Calculated properties

Calculations on HfP2S6 in Fdd2 with r²SCAN (remark: doubtful) yield a conduction-band effective mass of 1.89 mₑ. Calculations on tetragonal Zn2SiO4 in I-42d ((001)-plane biaxial strain: -1%) with GGA-PBEsol yield a calculated direct gap Eg,dir of 2.914 eV. When unstrained Zn2SiO4 (willemite, R-3) is measured, the band gap is 5.4 eV.